DFT results

Bi diffusion along the coincidence interface between Cu (111) and the N-terminated (0001) face of WC-type TaN, domain-matched at 4:3 surface unit cells, 30° twist, TaN carrying strains of -0.6% and -0.6% by r2SCAN (remark: this method missed its lab check; an idealized interface) → diffusion barrier of the Bi_CuV_Cu pair along [-101] 1.24 eV, diffusion barrier of the Bi_CuV_Cu pair along [1-21] 1.24 eV